First-principles data

We ran LAK on r2SCAN geometries on an O atom (bonded to 3 In and 1 Ga; 3.66 Å from the defect) at an O vacancy holding two H (charge 0; as two H on metals; the missing O was bonded to 3 Ga; nearest metals Ga at 1.9 Å, Ga at 2.3 Å, Ga at 2.4 Å, Ga at 2.9 Å and Ga at 3.0 Å) in In-Ga-O in the amorphous phase (In:Ga at. ratio 1:2) (remark: such values missed their lab check; a learned potential made the glass) and found that its ¹⁷O NMR quadrupolar coupling parameter C_Q is 1.52 MHz.